r2SCAN run on scandium trialuminide [Pm-3m], V_Sc–Ar complex (remark: not checked against measurements; the small cell strains the interstitial, raising its energy) finished: common logarithm of the vacancy content per matrix atom that puts half of the Ar in Ar–vacancy complexes at 100 °C = -52.1, common logarithm of the vacancy content per matrix atom that puts half of the Ar in Ar–vacancy complexes at 400 °C = -28.5, common logarithm of the vacancy content per matrix atom that puts half of the Ar in Ar–vacancy complexes at 800 °C = -17.6